{"compound": "4H-carborundum", "space_group": "P63mc", "system": "cadmium at the silicon position, 4H polytype, charge +1, spin 3/2, on the hexagonal site of Si, about C3v symmetry, nucleus: C with 4 Si at 1.88 to 1.89 Å, 2.88 Å from the atom with the most spin, mean of 3 alike, the lower in isotropic coupling's size of 2 such", "method": "HSE06", "smallest-magnitude principal value of the ¹³C hyperfine tensor [MHz]": 1.72, "A(¹³C) principal value (second largest in magnitude) [MHz]": 1.80, "¹³C hyperfine tensor eigenvalue with the largest absolute value [MHz]": 6.62, "part of the ¹³C hyperfine constant a_iso due to core-electron spin polarization [MHz]": -1.72}